First-principles data

At the DFT (PBEsol) level, tetragonal PbSrTi$_{2}$O$_{6}$ in P4mm, no. 99 shows a hole mass (harmonic mean over directions) of 1.481 m_e.

At the WC level, hexagonal bismuth arsenide in P6$_{3}$mc, no. 186 (remark: doubtful: it includes the strain energy of another functional's geometry) shows an energy relative to the R3m structure of 163.6 meV/atom.

At the PET-MAD-S 1.6 (machine-learned potential) level, orthorhombic LiY$_{2}$Zn$_{8}$In in Pmmm, no. 47 shows a formation energy of -0.35 eV per atom.

According to DFT (PBEsol), Sc2In3GaN6 in Cm (-2.4% biaxial strain in the (001) plane) has a hole mass (harmonic mean over directions) of 0.824 m_e and a mean in-plane stress, positive in tension of -9.575 GPa.